At the r2SCAN+SOC level, a Mo substitutional on Zr in Sc2ZrS3 (P63/mmc) (1-in-6 replacement) (remark: doubtful: it includes the strain energy of another functional's geometry) shows an energy of substitution of 3.01 eV.
At the optPBE-vdW level, a Sc substitutional on Hf in HfTaV2Ge2 (P4mm) (1-in-4 replacement) shows an energy of substitution of -0.18 eV.
At the r2SCAN+rVV10 level, a Sn substitutional on Si in Mg2SiO4 (Cmc21) (1-in-6 replacement) shows an energy of substitution of 3.71 eV.
At the HSE06 level, a Ge substitutional on Sn in Ni2SnAs (Pmmn) (1-in-8 replacement) shows an energy of substitution of 0.23 eV.
At the MS0 level, a Si substitutional on As (next to 3 Ga and 1 In) in In3GaPAs3 (P3m1) (1-in-12 replacement) (remark: doubtful: it includes the strain energy of another functional's geometry) shows an energy of substitution of 1.54 eV.
According to HSE06, a W substitutional on Bi in Pd3Bi2S2 (I213) (1-in-8 replacement) has an energy of substitution of 4.11 eV.
According to PBEsol, a Ni substitutional on Al (8-fold site) in Pd5Al3 (Pbam) (1-in-12 replacement) has an energy of substitution of 1.59 eV.
At the r2SCAN+rVV10 level, Co substituting for Ni (4-fold site) in Sr2IrNi3Sn4 (P-4m2) (1 in 12) shows an energy of substitution of 0.62 eV.